| Crystal | System | Theory | Remark | log10 of the forward rate constant in s⁻¹ at 200 °C | log10 of the forward rate constant in s⁻¹ at 300 °C | log10 of the forward rate constant in s⁻¹ at 400 °C | log10 of the reactive uptake coefficient at 300 °C, excluding site blocking by the layer |
|---|---|---|---|---|---|---|---|
| the reaction Mo(C6H6)2* → Mo(C6H6)* + C6H6* on Si-terminated tetragonal MoSi2(112) precovered with 3.6 N(CH3)2 per nm² | 1.65 nm² cell | harmonic transition-state theory on r2SCAN+rVV10//rev-vdW-DF2 | the same calculation in rev-vdW-DF2 missed its lab check on clean surfaces' barriers; the barrier may be too high, as the path starts above the reactants' lowest state; only an estimate, as no saddle converged; may be too fast, as any rise to the separated fragments isn't counted | -9.8 | -5.9 | -3.1 | -15.5 |